- MnAl₂Pd₉ (P-3m1): GGA-PBEsol (remark: doubtful: the cell and its end members may not have kept one structure) alloy formation enthalpy from the Pm-3m parent compounds MnPd₃ and AlPd₃ 1.207 meV per atom